formula & system & functional & largest Cl-Sn-N angle [degrees] \\
\hline
gaseous SnCl4(NH3)⁺ & doublet, cation of: amminetetrachlorotin & ωB97X-D3(BJ) & 156 \\